Computed values

formula	system	functional	result
[Mn(OH)3(H2O)]⁻ dissolved in water	distorted tetrahedral, sextet	B3LYP-D4/C-PCM with no outer waters	bond length from Mn to hydroxide 2.019 Å; bond length from Mn to water 2.287 Å
aqueous [Mn(OH)2(H2O)4]⁺	octahedral, quintet	B3LYP-D4/C-PCM with no outer waters	bond length from Mn to hydroxide 1.849 Å; shortest bond length from Mn to water 2.139 Å; longest bond length from Mn to water 2.171 Å